When the reaction Ru(PhEt)(Et-chd) → Ru(PhEt)* + Et-chd (Ru(PhEt)(Et-chd) = (1-ethyl-1,4-cyclohexadiene)(ethylbenzene)ruthenium) on a-Si$_3$N$_4$ (F: 4.3 nm⁻², NH: 4.3 nm⁻²) (1.16 nm² of surface per supercell) is calculated with optB88-vdW//r2SCAN+rVV10 (remark: r2SCAN+rVV10 missed its lab check on barriers; a higher saddle may lie on the way; a lower path may exist; an approximate top, which may be no true saddle; crowded by its periodic images; its edge-sharing tetrahedra may be unusually reactive; one patch of a glass that a learned potential made; the slab has a lower form), the activation energy E$_a$ referenced to the adsorbed state is 1.95 eV.
We ran optB88-vdW//r2SCAN+rVV10 on the reaction MoOCl4 → MoOCl3* + Cl* (opening one of the surface's Si-Si bonds) on Si(110) at 1 ML H coverage (one H on every top-layer Si) (1.25 nm² of surface per supercell) (remark: r2SCAN+rVV10 missed its lab check on barriers; a higher saddle may lie on the way; a spin crossing wasn't calculated; an approximate top, which may be no true saddle; an electron probably moves on adsorption; its electronic state is in doubt) and found that its activation energy E$_a$ referenced to the adsorbed state is 1.72 eV.